First-principles data

bare W(110) slab, surface W atom (bonded to 10 W, and to S of the adsorbate; level with the adsorbate-free surface's top heavy atom; one of 2 alike) beside reacted MeSH (split into CH3S (on W) and H (on W)), coverage 0.88 per nm² / RPBE ΔSCF on r2SCAN+rVV10 geometries (remark: its lab check passed, but had no case like this; other products may be lower) / binding energy E_b of the tungsten 4f7/2 level with respect to the Fermi energy after calibration to one experimental line 31.18 eV / tungsten 4f7/2 core-electron binding energy shift (ΔCEBE) from the same level in the substrate -0.21 eV